First-principles data

Q: What does r2SCAN+rVV10 give for polar orthorhombic (Pca21) ZrO2 with Ge on 6.25% of the cation sites ((111) film at +2% biaxial strain, one quasi-random Zr30Ge2O64 cell) (remark: the polar phase is strongly distorted)?
A: The mean Bader charge of Ge is 2.52 e, the mean Bader charge of Zr is 2.69 e and the mean Bader charge of O is -1.34 e.

Q: What does r2SCAN+rVV10 give for a shorted capacitor of tetragonal (P4mm) BaTiO3 (001) between Ru-ended RuAl(001) electrodes (16 cation planes thick, ending in TiO2 below and BaO above, CsCl-type RuAl strained to fit the film, abrupt single-domain model, polarized away from the top interface) (remark: not checked against measurements; the electrode is strained by up to 5.9%; carriers spilled into the film in r2SCAN+rVV10, so barriers and fields reflect a pinned band edge, not the interface)?
A: The out-of-plane polarization in the film's middle as a share of the bulk's is 97 %.

Task: estimate the HSE06 + transition-state theory with a kT/h prefactor result for missing O atom near the interface of amorphous HfO2 with amorphous In3GaZn2O8 (2.8 Å into the amorphous In3GaZn2O8 from interface 2, total charge +1, reaction: H in the O vacancy → the vacancy + H on a nearby anion) (remark: one path at one site in one model; the reactants have a lower arrangement; not checked against measurements).
Answer: log10 of the zero-point-corrected forward rate per second (at 125 °C) -0.9 and log10 of the zero-point-corrected forward rate per second (at 400 °C) 4.9

Task: estimate the ωB97X-D3(BJ) result for gaseous Ru(CO)3(PMe3)⁺ (doublet, cation of: tricarbonyl(trimethylphosphine)ruthenium).
Answer: Hirshfeld charge on the Ru atom 0.27 e, least positive Hirshfeld charge on one carbonyl ligand 0.08 e, most positive Hirshfeld charge on one carbonyl ligand 0.09 e, Hirshfeld charge on the trimethylphosphine ligand 0.45 e, Hirshfeld spin population on the Ru atom 0.98 and Hirshfeld spin population on each carbonyl ligand 0.00

Task: estimate the r2SCAN-D4//ωB97X-D3(BJ) result for the gas-phase dissociation RuMeF2 → RuF2 + CH3 (remark: not checked against measurements).
Answer: bond dissociation energy at 0 K 2.06 eV

Q: What does ωB97M-V//ωB97X-D3(BJ) give for gaseous CoMe(CO) (name: carbonyl(methyl)cobalt) (remark: not checked against measurements; spin-contaminated)?
A: The vertical electron affinity is 0.78 eV.

Task: estimate the LAK + Boltzmann transport with a constant mean free path result for Heusler Cu2HfAl (r2SCAN lattice parameters and atomic positions) (remark: the same calculation in r2SCAN missed its lab check).
Answer: ordinary weak-field Hall coefficient at 295 K (negative if electron-like) -2.17 ×10⁻¹⁰ m³/C

Q: What does r2SCAN meta-GGA give for an O atom (bonded to 1 In, 1 Ga and 2 Zn; 3.68 Å from the defect) at interstitial H (charge +1; as a hydroxyl; nearest metals Zn at 2.5 Å, In at 2.6 Å, Ga at 2.9 Å, Zn at 2.9 Å and Zn at 3.1 Å) in InGaZnO4 quenched into the amorphous state at 3 K ps⁻¹ (remark: such values missed their lab check; a learned potential made the glass; includes a lasting rearrangement of the glass)?
A: The quadrupole coupling C_Q of ¹⁷O is -1.76 MHz and the field-gradient asymmetry η is 0.84.

Task: estimate the ωB97X-D3(BJ) result for gaseous TaF3(NH2) (name: amidotrifluorotantalum).
Answer: Hirshfeld charge on the Ta atom 0.82 e, Hirshfeld charge on each F atom -0.25 e, Hirshfeld charge on the amido ligand -0.09 e, Hirshfeld spin population on the Ta atom 0.85, Hirshfeld spin population on each F atom 0.03 and Hirshfeld spin population on the amido ligand 0.05

Task: estimate the B2GP-PLYP-D3(BJ)//ωB97X-D3(BJ) result for the gas-phase electron-impact dissociative ionization GeH3 + e⁻ → GeH2⁺ (weakly bound complex) + H + 2e⁻ (remark: not checked against measurements).
Answer: thermochemical threshold energy at 0 K 11.15 eV

Q: What does HSE06 hybrid DFT give for Pb on B's site in h-BN (P63/mmc) (remark: this method missed its lab check on levels)?
A: The zero phonon line (electron capture at charge 0) is 3.38 eV, the relaxation energy (electron capture at charge 0) is 0.60 eV, the mean phonon energy (electron capture at charge 0) is 97 meV, the classical barrier to nonradiative capture (electron capture at charge 0) is 3.21 eV, the emission peak if radiative (electron capture at charge 0) is 2.78 eV and the emission width at 300 K (electron capture at charge 0) is 0.58 eV.

Task: estimate the one-shot HSE06 on r2SCAN+rVV10 orbitals and geometries result for a freestanding (011)-oriented HfO2 thin film 8 cation layers thick, cut from the ferroelectric orthorhombic Pca2_1 phase (polar axis [001], (1×2) surface cell of 74 Å² with 1 × (OH⁻ adsorbed on the P+ surface, H⁺ on the P− surface)) (remark: not checked against measurements; sensitive to the arrangement of H; the k-mesh can miss a band edge).
Answer: electron affinity (from the bulk band edge, polarization's positive face) 0.91 eV and electron affinity (from the bulk band edge, polarization's negative face) 1.42 eV

Task: estimate the scalar-relativistic ωB97M-V result for an isolated pair of neutral Ni atoms (lowest electronic state found, classical scattering by the repulsive part of the potential, by centre-of-mass energy) (remark: not checked against measurements).
Answer: momentum-transfer cross section (at 100 eV) 3.25 Å², momentum-transfer cross section (at 300 eV) 2.04 Å², momentum-transfer cross section (at 1000 eV) 1.08 Å² and momentum-transfer cross section (at 3000 eV) 0.572 Å²

Task: estimate the scalar-relativistic Hartree-Fock result for the B–Re pair (neutral atoms, isolated) (zero of energy at infinitely separated atoms, lowest electronic state obtained) (remark: not checked against measurements).
Answer: interaction energy (0.2 Å apart) 5996.1 eV, interaction energy (0.25 Å apart) 3651.8 eV, interaction energy (0.3 Å apart) 2387.1 eV, interaction energy (0.35 Å apart) 1622.0 eV, interaction energy (0.4 Å apart) 1129.1 eV and interaction energy (0.45 Å apart) 804.8 eV

Task: estimate the RPBE-D3//r2SCAN+rVV10 result for CoCp(CO)2 adsorbed on fluorinated β-Ga2O3(010), with 2.9 terminal F and 8.7 bridging F per nm² (non-dissociative adsorption, θ = 0.73 nm⁻²) (remark: not checked against measurements; the surface is metastable, as it has a lower form; a bond of the surface opens).
Answer: adsorption energy (negative if bound) -1.42 eV

Q: What does RPBE on rescaled rev-vdW-DF2 geometries give for N out-diffusion at the Al/Sc-terminated Al3Sc(111) surface (N coverage 1.1 nm⁻², lowest-energy subsurface site (depth ≤ 2.15 Å) → lowest-energy adsorption site) (remark: not checked against measurements)?
A: The overall barrier (without zero-point energy) is 0.37 eV.

Task: estimate the HSE06 hybrid DFT result for Fe(i) in beta-Si3N4 (P63/m, no. 176) (charge +2, spin 2, about Ci symmetry, nucleus: Fe with 6 N at 2.38 Å, part of the defect and with the most spin) (remark: transition-metal guests' couplings missed their lab check; the orbital term is left out, and may be large).
Answer: principal ⁵⁷Fe hyperfine value (smallest in size) -4.60 MHz, principal ⁵⁷Fe hyperfine value (middle in size) -21.5 MHz, principal ⁵⁷Fe hyperfine value (largest in size) -22.4 MHz and core-polarization part of the isotropic ⁵⁷Fe hyperfine coupling -31.2 MHz

Task: estimate the rev-vdW-DF2 result for the reaction Mo((CH3)3CN)* + O* → Mo(CH3C(CH2)(CH3)N)* + OH* on Mo(111) (remark: this method puts whole depositions too far uphill).
Answer: reaction energy (each species adsorbed separately) 0.53 eV

Task: estimate the r2SCAN+rVV10 result for the reaction SiHCl3(g) → SiCl3* + H* (dissociative adsorption) at two neighbouring atoms of a step's edge (bare Si and bare Si) on bilayer-stepped 4H-SiC(000-1), otherwise H-saturated (periodic surface cell, 2.62 nm²) (remark: a structure isn't fully relaxed; its electronic state is in doubt).
Answer: Bader charge of the reacting H atom at the transition state -0.56 e

Task: estimate the ωB97M-V//ωB97X-D3(BJ) result for the gas-phase ion-pair formation e⁻ + MoCp(CO)(NO) → MoCp(CO)⁺ + NO⁻ + e⁻ (remark: not checked against measurements; far from the other functionals).
Answer: thermochemical threshold energy at 0 K 9.24 eV

Q: What does transition-state theory on r2SCAN+rVV10 give for the reaction SbH3(g) → SbH2* + H* (dissociative adsorption) at neighbouring atoms of two dimers in one row (bare Si and bare Si) on adsorbate-free Si(001)-(2×1) (periodic surface cell, 2.36 nm²) (remark: this method missed its lab check on barriers; a state with two lone dangling bonds may have a lower, spin-polarized form)?
A: The log10 of the rate of crossing the barrier in s⁻¹ (from the gas at 1 Torr, per free site, 1000 °C) is 4.2.

Q: What does RPBE on r2SCAN geometries give for W migration by the vacancy mechanism in NbC (Fm-3m) (on Nb's site, paired with a vacancy of Nb) (remark: the same calculation in r2SCAN missed its lab check; the ideal crystal is unstable in this method)?
A: The activation energy of diffusion at a fixed vacancy concentration is 4.32 eV.

Task: estimate the harmonic transition-state theory on r2SCAN+rVV10//rev-vdW-DF2 result for the reaction Ta(N(CH3)2)4N* → Ta(N(CH3)2)4* + N* on N-terminated ε-TaN(10-11) (remark: the same calculation in rev-vdW-DF2 missed its lab check on barriers; the saddle has no imaginary mode on a rigid slab; the barrier may be too low, as DFT didn't follow the whole path).
Answer: log10 of the forward rate constant in s⁻¹ (200 °C) -3.1, log10 of the forward rate constant in s⁻¹ (300 °C) -0.3, log10 of the forward rate constant in s⁻¹ (400 °C) 1.7 and log10 of the backward rate constant in s⁻¹ (300 °C, per site at unit coverages) 6.1

Q: What does r2SCAN+rVV10 give for Al0.75Sc0.25N (wurtzite), Ti content 12.5% of cation sites, compensating cation vacancies 4.17% of cation sites (stress-free, Al28Sc12Ti6N48 SQS supercell, one configuration, monodomain) (remark: not checked against measurements)?
A: The elastic constant C11 is 296 GPa, the elastic constant C12 is 162 GPa, the elastic constant C13 is 128 GPa, the elastic constant C33 is 157 GPa and the elastic constant C44 is 113 GPa.

Q: What does transition-state theory on rev-vdW-DF2//r2SCAN+rVV10 give for the reaction C2H5S* + H2 → EtSH + H* at a full inhibitor layer of ethanethiol (bound by EtSH + OH* → C2H5S* + H2O; 4.5 per nm²) on amorphous Al2O3 surface with an OH density of 7.2 nm⁻² (surface cell area 1.11 nm², p = 10 Pa) (remark: r2SCAN+rVV10 missed its lab check on layers' densities and losses; one patch of a glass that a learned potential made; the slab has a lower form)?
A: The Arrhenius activation energy of desorption of the gaseous product (250 °C) is 0.56 eV and the log10 of the rate constant of desorption of the gaseous product in s⁻¹ (250 °C) is 11.2.

Q: What does r2SCAN+rVV10 give for Ti(OMe)4 adsorbed on bare RuAl(110) (non-dissociative adsorption, θ = 1.00 nm⁻²)?
A: The shortest bond from adsorbate Ti to surface Ru is 2.37 Å, the shortest bond from adsorbate O to surface Ru is 2.12 Å, the shortest bond from adsorbate O to surface Al is 1.87 Å, the largest change in Ti-O bond length on adsorption is 0.266 Å, the largest change in C-H bond length on adsorption is 0.040 Å and the largest change in C-O bond length on adsorption is 0.022 Å.

Task: estimate the RPBE + defect scattering theory result for substitutional Ar (Ar_Ta) in the off-centre configuration in Ta (Im-3m, no. 229).
Answer: residual resistivity in the dilute limit 7.56 μΩ cm per at.%

Task: estimate the r2SCAN+rVV10//rev-vdW-DF2 result for Ti(CH3)2 adsorbed on C54-TiSi2(111) with Si termination (remark: the same calculation in rev-vdW-DF2 missed its lab check).
Answer: formation energy (against Ti(s), CH4(g) and H2(g)) 0.50 eV

Task: estimate the ωB97M-V without VV10//ωB97X-D3(BJ) result for gaseous Ge(OMe)2 (name: dimethoxogermanium).
Answer: dipole moment 1.41 D

Q: What does CCSD(T)//ωB97X-D3(BJ) give for gaseous InHMe (name: hydrido(methyl)indium) (remark: not checked against measurements)?
A: The vertical ionization energy is 7.14 eV, the adiabatic ionization energy is 6.24 eV, the vertical electron affinity is 0.89 eV, the adiabatic electron affinity is 1.33 eV and the anion vertical detachment energy is 1.59 eV.

Q: What does LAK on r2SCAN geometries give for a Zn atom (bonded to 5 O; 3.92 Å from the defect) at an O vacancy holding one H (charge +1; as H on metal; the missing O was bonded to 2 In, 1 Ga and 1 Zn; nearest metals Ga at 1.7 Å, In at 2.1 Å, In at 2.6 Å, Zn at 2.6 Å and Ga at 3.7 Å) in amorphous oxide with a metal composition of In:Ga:Zn = 1:3:2 (remark: such values missed their lab check; a learned potential made the glass)?
A: The quadrupole coupling C_Q of ⁶⁷Zn is 11.3 MHz.

Q: What does r2SCAN meta-GGA give for polar Pca2₁ Hf0.5Zr0.5O2 containing La on 6.25% of cation sites together with compensating O-site vacancies on 1.56% of O sites (epitaxially strained to the (111) plane of the polar phase at +3% biaxial strain, in its own lowest-energy orientation, single Hf15Zr15La2O63 SQS) (remark: not checked against measurements)?
A: The shortest edge of the pseudocubic cell is 5.162 Å, the middle edge of the pseudocubic cell is 5.171 Å and the longest edge of the pseudocubic cell is 5.350 Å.